Computed values

HSEsol gives RuAs$_{2}$ (ruthenium diarsenide) (Pnnm) (on the lattice of FeAs2) a computed smallest direct gap of 1.610 eV.
GW (G0W0 from PBE) gives Pt1 S3 Se1 Sn1 (P3m1) a computed smallest direct gap of 1.975 eV.
PBE0@PBE gives WMoO6 (P4cc) (-1.5% biaxial strain in the (100) plane) a computed smallest direct gap of 3.077 eV.
HSE06@PBE gives As2 Ge1 O1 Si1 (Cc) (-3.6% biaxial strain in the (100) plane) (remark: doubtful: the step to a band edge, which was taken from another method's bands, may not hold here) a computed smallest direct gap of 1.369 eV.
HSE06@PBE gives Cs1 F13 P4 (I$\bar{4}$) a computed smallest direct gap of 6.367 eV.
DFT (PBEsol) gives cubic barium zirconium oxide (Pm$\bar{3}$m) (-0.8% uniaxial strain along [110]) a computed smallest direct gap of 3.265 eV. Experimentally, unstrained BaZrO3 (cubic perovskite, Pm-3m) has a smallest direct gap of 5.3 eV (Gamma-Gamma).
GW (G0W0 from PBE) predicts that hawleyite (cadmium monosulfide) has a computed smallest direct gap of 1.938 eV. In the lab, it shows a band gap of 2.42 eV (sphalerite, 298 K).
WC predicts that zinc blende Si$_{0.5}$Sn$_{0.5}$ has a computed smallest direct gap of 0.613 eV.